Calculated properties

LaTiAl₂O₆ (space group P3̄m1) by PBEsol -> average volume per atom 11.5 Å^3/atom